Relaxed structures from a DFT study of Zn on Ga's site at the Ga core of the Lomer edge dislocation in GaP (F-43m)

They can include metastable forms and reference structures, such as a clean host or a free molecule. Learned potentials proposed many of the starting structures, and made any amorphous part.

The defect in the dipole's cell (Ga279P280Zn, net moment 1 μB), relaxed in r2SCAN:
560
Lattice="19.1433 -19.3605 -1.9294 19.1434 19.3605 1.9258 0 0 15.4207" pbc="T T T"
Ga 19.175 -17.3 -0.001
P 17.368 -15.869 -0.002
P 21.19 -15.919 -0.003
Ga 19.656 -11.771 -0.002
Ga 23.492 -11.802 -0.002
Ga 15.909 -11.672 -0.001
Ga 12.146 -11.509 -0.001
P 21.591 -10.387 -0.002
P 25.487 -10.449 0
P 10.206 -10.258 -0.001
P 14.077 -10.264 -0.001
P 17.819 -10.337 -0.002
Ga 8.29 -6.427 -0.001
Ga 12.125 -6.424 -0.001
Ga 15.874 -6.309 -0.002
Ga 19.589 -6.218 -0.003
Ga 23.445 -6.205 -0.002
Ga 27.376 -6.125 -0.003
Ga 31.323 -6.128 -0.003
P 10.205 -5.176 -0.002
P 6.465 -5.021 -0.002
P 13.951 -5.022 -0.003
P 17.654 -4.835 -0.004
P 21.463 -4.823 -0.003
P 25.351 -4.768 -0.003
P 33.348 -4.771 -0.003
P 29.35 -4.656 -0.003
Ga 8.889 -1.285 -0.002
Ga 11.578 -1.287 0.011
Ga 5.338 -0.783 -0.001
Ga 15.063 -0.778 0.005
Ga 1.48 -0.711 0
Ga 18.926 -0.706 -0.004
Ga 22.821 -0.667 -0.002
Ga 35.877 -0.669 -0.003
Ga 26.777 -0.575 -0.002
Ga 31.922 -0.576 -0.003
P 18.791 -18.646 1.926
Ga 21.4 -14.551 1.925
Ga 17.586 -14.508 1.926
P 23.408 -13.202 1.924
P 19.544 -13.14 1.925
P 15.837 -12.997 1.926
Ga 10.207 -8.968 1.927
Ga 14.071 -8.972 1.926
Ga 17.824 -8.996 1.925
Ga 21.597 -8.996 1.925
Ga 25.481 -9.02 1.926
P 8.27 -7.711 1.928
P 12.142 -7.709 1.927
P 15.945 -7.625 1.925
P 19.688 -7.589 1.925
P 23.527 -7.608 1.926
P 27.416 -7.562 1.925
Ga 10.202 -3.932 1.942
Ga 6.565 -3.716 1.925
Ga 13.857 -3.72 1.926
Ga 17.463 -3.484 1.927
Ga 21.278 -3.448 1.925
Ga 25.218 -3.371 1.925
Ga 33.481 -3.373 1.925
Ga 29.349 -3.224 1.925
P 4.925 -2.117 1.928
P 15.497 -2.122 1.926
P 19.277 -2.059 1.923
P 23.139 -2.03 1.925
P 35.562 -2.032 1.924
P 27.149 -1.927 1.925
P 31.552 -1.928 1.925
Ga 7.893 1.849 1.937
Ga 12.565 1.803 1.923
Ga 3.898 2.02 1.93
Ga 16.519 2.015 1.922
Ga 20.381 2.06 1.925
Ga 24.17 2.118 1.925
Ga 34.53 2.118 1.924
Ga 27.699 2.574 1.925
Ga 31.001 2.573 1.925
P 10.208 2.994 1.925
P 6.002 3.329 1.924
P 14.417 3.327 1.919
P 18.368 3.44 1.924
P 22.189 3.491 1.925
P 25.756 3.769 1.925
P 32.944 3.769 1.925
P 29.35 4.119 1.925
Ga 8.263 7.424 1.928
Ga 12.143 7.407 1.917
Ga 16.066 7.555 1.925
Ga 19.9 7.588 1.925
Ga 23.646 7.687 1.925
Ga 27.41 7.851 1.925
P 10.207 8.883 1.927
P 14.064 8.901 1.926
P 17.966 8.975 1.928
P 21.737 9.025 1.926
P 25.478 9.096 1.925
Ga 19.967 13.14 1.926
Ga 23.685 13.052 1.925
Ga 16.109 13.151 1.926
P 18.092 14.535 1.926
P 21.904 14.525 1.925
P 11.939 -2.465 1.978
P 8.474 -2.445 1.967
Ga 14.26 4.708 3.848
Ga 19.173 -17.3 3.854
P 17.367 -15.868 3.853
P 21.186 -15.918 3.853
Ga 19.657 -11.771 3.853
Ga 23.494 -11.804 3.852
Ga 15.91 -11.673 3.853
Ga 12.146 -11.509 3.854
P 25.49 -10.453 3.853
P 21.593 -10.388 3.852
P 10.206 -10.257 3.854
P 14.078 -10.264 3.854
P 17.82 -10.337 3.853
Ga 8.286 -6.429 3.86
Ga 12.124 -6.426 3.858
Ga 15.874 -6.311 3.853
Ga 19.592 -6.222 3.853
Ga 23.446 -6.204 3.852
Ga 27.377 -6.126 3.853
Ga 31.323 -6.127 3.853
P 10.203 -5.186 3.873
P 6.464 -5.021 3.856
P 13.952 -5.026 3.856
P 17.657 -4.841 3.854
P 21.465 -4.824 3.852
P 25.352 -4.769 3.852
P 33.348 -4.771 3.852
P 29.35 -4.656 3.853
Ga 9.004 -1.167 3.885
Ga 11.423 -1.174 3.886
Ga 5.329 -0.781 3.861
Ga 15.095 -0.79 3.859
Ga 1.473 -0.71 3.856
Ga 18.941 -0.712 3.854
Ga 22.826 -0.668 3.853
Ga 35.874 -0.669 3.852
Ga 26.778 -0.575 3.853
Ga 31.921 -0.576 3.852
P 7.427 0.525 3.857
P 12.997 0.516 3.866
P 3.523 0.672 3.856
P 16.894 0.67 3.853
P 20.767 0.714 3.853
P 24.654 0.785 3.853
P 34.047 0.785 3.852
P 28.23 1.293 3.853
P 30.471 1.293 3.853
Ga 10.207 4.455 3.854
Ga 6.157 4.716 3.854
Ga 18.157 4.807 3.852
Ga 21.971 4.851 3.853
Ga 25.657 5.091 3.853
Ga 33.043 5.091 3.852
Ga 29.35 5.365 3.852
P 8.247 5.976 3.855
P 12.166 5.969 3.853
P 16.148 6.157 3.853
P 20.013 6.221 3.853
P 23.719 6.363 3.853
P 27.416 6.57 3.853
P 31.283 6.57 3.852
Ga 10.207 10.326 3.854
Ga 14.072 10.332 3.853
Ga 17.961 10.363 3.855
Ga 21.734 10.365 3.853
Ga 25.485 10.387 3.853
P 16.028 11.747 3.854
P 23.612 11.738 3.853
P 12.141 11.797 3.854
P 19.87 11.773 3.854
Ga 18.277 15.909 3.854
Ga 22.096 15.88 3.854
P 20.28 17.3 3.853
P 18.79 -18.646 5.781
Ga 21.398 -14.55 5.781
Ga 17.585 -14.508 5.781
P 23.406 -13.199 5.781
P 19.543 -13.138 5.781
P 15.837 -12.997 5.781
Ga 10.206 -8.968 5.783
Ga 14.071 -8.973 5.783
Ga 17.825 -8.997 5.78
Ga 21.598 -8.998 5.78
Ga 25.481 -9.02 5.779
P 8.266 -7.715 5.786
P 12.143 -7.712 5.785
P 15.946 -7.627 5.781
P 19.69 -7.591 5.78
P 23.527 -7.608 5.779
P 27.416 -7.562 5.78
Ga 10.205 -3.887 5.788
Ga 6.575 -3.711 5.785
Ga 13.844 -3.716 5.784
Ga 17.467 -3.484 5.782
Ga 21.282 -3.45 5.781
Ga 25.22 -3.371 5.78
Ga 33.48 -3.373 5.78
Ga 29.349 -3.224 5.78
P 8.453 -2.43 5.789
P 11.962 -2.44 5.79
P 4.92 -2.123 5.784
P 15.501 -2.13 5.782
P 19.283 -2.062 5.781
P 23.141 -2.031 5.781
P 35.559 -2.032 5.78
P 27.15 -1.927 5.78
P 31.551 -1.928 5.78
Ga 7.869 1.841 5.788
Ga 12.559 1.833 5.788
Ga 3.891 2.018 5.785
Ga 16.527 2.013 5.783
Ga 20.385 2.059 5.781
Ga 24.171 2.118 5.781
Ga 34.529 2.118 5.779
Ga 27.699 2.574 5.78
Ga 31.001 2.573 5.78
P 10.207 2.989 5.784
P 5.994 3.334 5.783
P 14.424 3.332 5.783
P 18.372 3.442 5.782
P 22.19 3.491 5.781
P 25.756 3.77 5.78
P 32.944 3.769 5.78
P 29.35 4.119 5.78
Ga 8.268 7.418 5.784
Ga 12.145 7.412 5.783
Ga 16.063 7.552 5.781
Ga 19.9 7.588 5.781
Ga 23.646 7.687 5.78
Ga 27.41 7.851 5.78
P 10.207 8.883 5.782
P 14.065 8.903 5.782
P 17.964 8.972 5.781
P 21.737 9.025 5.78
P 25.477 9.096 5.78
Ga 19.967 13.141 5.781
Ga 23.686 13.053 5.779
Ga 16.109 13.151 5.782
P 18.091 14.535 5.781
P 21.904 14.525 5.782
Ga 19.172 -17.3 7.709
P 17.366 -15.868 7.709
P 21.185 -15.918 7.708
Ga 19.656 -11.77 7.709
Ga 23.492 -11.802 7.708
Ga 15.91 -11.673 7.709
Ga 12.146 -11.509 7.71
P 21.591 -10.386 7.708
P 25.487 -10.449 7.706
P 10.206 -10.258 7.71
P 14.078 -10.265 7.71
P 17.819 -10.336 7.709
Ga 8.289 -6.42 7.709
Ga 12.122 -6.417 7.709
Ga 15.874 -6.311 7.708
Ga 19.593 -6.222 7.708
Ga 23.447 -6.205 7.708
Ga 27.377 -6.126 7.708
Ga 31.323 -6.128 7.708
P 10.203 -5.172 7.709
P 6.46 -5.022 7.711
P 13.957 -5.028 7.709
P 17.659 -4.842 7.708
P 21.466 -4.824 7.709
P 25.353 -4.769 7.708
P 33.347 -4.771 7.708
P 29.35 -4.656 7.708
Ga 9.003 -1.181 7.712
Ga 11.425 -1.188 7.713
Ga 5.331 -0.781 7.712
Ga 15.093 -0.791 7.709
Ga 1.472 -0.711 7.711
Ga 18.942 -0.712 7.71
Ga 22.826 -0.668 7.709
Ga 35.873 -0.669 7.707
Ga 26.779 -0.575 7.708
Ga 31.921 -0.576 7.708
P 7.43 0.521 7.713
P 12.995 0.512 7.704
P 3.522 0.67 7.711
P 16.895 0.668 7.71
P 20.768 0.714 7.709
P 24.655 0.785 7.709
P 34.047 0.785 7.707
P 28.23 1.293 7.708
P 30.471 1.293 7.708
Ga 10.206 4.449 7.72
Ga 6.154 4.719 7.712
Ga 14.263 4.71 7.716
Ga 18.159 4.808 7.711
Ga 21.971 4.851 7.709
Ga 25.657 5.091 7.708
Ga 33.043 5.091 7.707
Ga 29.35 5.366 7.708
P 8.247 5.975 7.711
P 12.166 5.968 7.712
P 16.151 6.16 7.71
P 20.014 6.222 7.709
P 23.719 6.364 7.708
P 27.417 6.57 7.708
P 31.283 6.57 7.707
Ga 10.207 10.326 7.711
Ga 14.073 10.332 7.711
Ga 17.96 10.362 7.708
Ga 21.734 10.365 7.708
Ga 25.483 10.385 7.71
P 16.028 11.747 7.709
P 23.612 11.738 7.708
P 12.141 11.797 7.709
P 19.869 11.773 7.708
Ga 18.274 15.909 7.709
Ga 22.094 15.882 7.71
P 20.275 17.299 7.709
P 18.79 -18.646 9.636
Ga 21.396 -14.55 9.636
Ga 17.584 -14.508 9.637
P 23.403 -13.199 9.636
P 19.541 -13.138 9.636
P 15.836 -12.997 9.637
Ga 10.207 -8.967 9.637
Ga 14.071 -8.971 9.636
Ga 17.823 -8.995 9.638
Ga 21.596 -8.996 9.636
Ga 25.48 -9.02 9.635
Ga 29.349 -9.035 9.636
P 8.269 -7.712 9.635
P 12.143 -7.71 9.635
P 15.945 -7.624 9.638
P 19.688 -7.589 9.637
P 23.526 -7.608 9.636
P 27.416 -7.561 9.635
Ga 10.204 -3.888 9.631
Ga 6.577 -3.707 9.636
Ga 13.846 -3.713 9.632
Ga 17.465 -3.481 9.633
Ga 21.28 -3.448 9.636
Ga 25.219 -3.371 9.635
Ga 33.48 -3.373 9.635
Ga 29.349 -3.224 9.635
P 8.455 -2.426 9.636
P 11.96 -2.447 9.629
P 4.92 -2.12 9.639
P 15.502 -2.128 9.636
P 19.282 -2.061 9.638
P 23.141 -2.031 9.636
P 35.559 -2.032 9.635
P 27.15 -1.927 9.636
P 31.551 -1.928 9.635
Ga 7.877 1.847 9.638
Ga 3.891 2.019 9.638
Ga 16.526 2.015 9.642
Ga 20.384 2.06 9.637
Ga 24.172 2.118 9.636
Ga 34.529 2.118 9.635
Ga 27.7 2.574 9.635
Ga 31 2.573 9.635
P 10.207 2.984 9.643
P 5.993 3.333 9.638
P 14.427 3.332 9.642
P 18.373 3.442 9.638
P 22.191 3.491 9.637
P 25.756 3.77 9.636
P 32.944 3.769 9.635
P 29.35 4.12 9.635
Ga 8.262 7.424 9.637
Ga 12.144 7.407 9.646
Ga 16.066 7.556 9.639
Ga 19.901 7.59 9.637
Ga 23.645 7.686 9.636
Ga 27.41 7.851 9.636
P 10.207 8.883 9.638
P 14.064 8.902 9.638
P 17.966 8.975 9.636
P 21.738 9.026 9.636
P 25.477 9.094 9.637
Ga 19.966 13.141 9.637
Ga 23.686 13.053 9.636
Ga 16.109 13.151 9.637
P 18.09 14.535 9.637
P 21.902 14.524 9.637
Ga 12.584 1.801 9.652
Ga 9.02 -1.154 11.536
Ga 11.444 -1.157 11.527
Ga 15.064 -0.767 11.546
Ga 19.172 -17.3 11.563
P 17.366 -15.869 11.564
P 21.183 -15.919 11.564
Ga 19.656 -11.771 11.564
Ga 23.491 -11.803 11.564
Ga 15.909 -11.672 11.565
Ga 12.146 -11.509 11.565
P 21.591 -10.386 11.564
P 25.487 -10.45 11.563
P 10.206 -10.257 11.564
P 14.077 -10.263 11.564
P 17.819 -10.336 11.565
Ga 8.289 -6.425 11.562
Ga 12.126 -6.422 11.561
Ga 15.872 -6.307 11.566
Ga 19.589 -6.218 11.564
Ga 23.445 -6.204 11.563
Ga 27.376 -6.125 11.563
Ga 31.323 -6.128 11.563
P 10.206 -5.181 11.551
P 6.465 -5.019 11.564
P 13.952 -5.021 11.564
P 17.654 -4.836 11.565
P 21.464 -4.823 11.564
P 25.352 -4.768 11.563
P 33.348 -4.771 11.563
P 29.35 -4.656 11.563
Ga 5.337 -0.773 11.56
Ga 1.474 -0.709 11.564
Ga 18.932 -0.704 11.564
Ga 22.824 -0.667 11.563
Ga 35.874 -0.669 11.562
Ga 26.778 -0.575 11.563
Ga 31.921 -0.576 11.563
P 7.432 0.532 11.57
P 13.007 0.524 11.579
P 3.523 0.672 11.565
P 16.888 0.672 11.57
P 20.766 0.714 11.564
P 24.654 0.785 11.564
P 34.047 0.785 11.562
P 28.23 1.293 11.563
P 30.471 1.293 11.563
Ga 10.182 4.451 11.579
Ga 6.151 4.72 11.566
Ga 14.271 4.699 11.591
Ga 18.157 4.809 11.568
Ga 21.971 4.851 11.565
Ga 25.657 5.091 11.564
Ga 33.042 5.091 11.563
Ga 29.35 5.365 11.563
P 8.236 5.985 11.56
P 12.162 5.959 11.568
P 16.151 6.162 11.561
P 20.014 6.221 11.564
P 23.719 6.363 11.564
P 27.417 6.57 11.564
P 31.283 6.57 11.563
Ga 14.073 10.331 11.566
Ga 17.96 10.362 11.565
Ga 21.734 10.366 11.565
Ga 25.485 10.387 11.563
P 16.028 11.747 11.565
P 23.613 11.739 11.565
P 12.14 11.797 11.565
P 19.869 11.772 11.564
Ga 18.275 15.91 11.564
Ga 22.096 15.883 11.564
P 20.276 17.299 11.564
P 8.478 -2.441 13.448
P 18.796 -18.646 13.492
Ga 21.397 -14.55 13.491
Ga 17.584 -14.508 13.491
P 23.403 -13.199 13.492
P 19.542 -13.139 13.491
P 15.836 -12.997 13.492
Ga 10.207 -8.968 13.492
Ga 14.071 -8.971 13.492
Ga 17.823 -8.996 13.492
Ga 21.596 -8.996 13.491
Ga 25.48 -9.02 13.491
Ga 29.349 -9.035 13.489
P 8.27 -7.711 13.491
P 12.142 -7.709 13.491
P 15.945 -7.624 13.492
P 19.687 -7.588 13.491
P 23.526 -7.608 13.491
P 27.415 -7.561 13.491
Ga 10.21 -3.921 13.481
Ga 6.569 -3.712 13.494
Ga 13.857 -3.71 13.493
Ga 17.453 -3.473 13.49
Ga 21.275 -3.446 13.491
Ga 25.217 -3.37 13.491
Ga 33.481 -3.373 13.49
Ga 29.349 -3.225 13.49
P 11.943 -2.447 13.451
P 4.927 -2.115 13.49
P 15.49 -2.107 13.487
P 19.275 -2.058 13.491
P 23.138 -2.03 13.491
P 35.562 -2.032 13.49
P 27.149 -1.927 13.491
P 31.552 -1.928 13.49
Ga 7.899 1.886 13.478
Zn 12.507 1.853 13.478
Ga 3.892 2.024 13.49
Ga 16.494 2.043 13.487
Ga 20.381 2.063 13.491
Ga 24.171 2.118 13.491
Ga 34.529 2.118 13.49
Ga 27.7 2.573 13.491
Ga 31 2.573 13.491
P 10.163 2.995 13.488
P 5.987 3.332 13.494
P 14.405 3.316 13.494
P 18.371 3.437 13.492
P 22.19 3.49 13.492
P 25.756 3.769 13.491
P 32.944 3.769 13.49
P 29.35 4.119 13.491
Ga 8.262 7.422 13.492
Ga 12.142 7.406 13.491
Ga 16.065 7.551 13.492
Ga 19.9 7.589 13.492
Ga 23.646 7.687 13.491
Ga 27.41 7.852 13.491
P 10.206 8.883 13.492
P 14.064 8.9 13.492
P 17.964 8.973 13.492
P 21.738 9.025 13.492
P 25.478 9.096 13.491
Ga 19.967 13.141 13.492
Ga 23.688 13.054 13.493
Ga 16.11 13.151 13.492
P 18.092 14.535 13.492
P 21.904 14.525 13.491
P 7.468 0.537 15.412
P 12.97 0.528 15.403
P 3.535 0.675 15.42
P 16.876 0.675 15.411
P 20.76 0.714 15.418
P 24.651 0.784 15.419
P 34.049 0.785 15.417
P 28.229 1.293 15.418
P 30.471 1.292 15.418
Ga 10.181 4.451 15.398
Ga 6.152 4.721 15.418
Ga 14.27 4.701 15.393
Ga 18.157 4.809 15.415
Ga 21.971 4.851 15.418
Ga 25.657 5.091 15.418
Ga 33.042 5.091 15.418
Ga 29.35 5.365 15.418
P 8.237 5.985 15.424
P 12.162 5.959 15.415
P 16.151 6.162 15.424
P 20.014 6.221 15.419
P 23.72 6.363 15.419
P 27.417 6.57 15.418
P 31.283 6.57 15.418
Ga 14.073 10.331 15.418
Ga 17.96 10.361 15.42
Ga 21.734 10.365 15.419
Ga 25.485 10.387 15.419
P 16.028 11.747 15.42
P 23.613 11.737 15.419
P 12.14 11.797 15.42
P 19.869 11.772 15.419
Ga 18.277 15.91 15.419
Ga 22.098 15.881 15.418
P 20.281 17.301 15.419
